| Formula | Space group | Theory | Remark | Formation energy [eV atom⁻¹] |
|---|---|---|---|---|
| Mn2FeGa | F-43m | GGA-PBEsol | doubtful | -0.1 |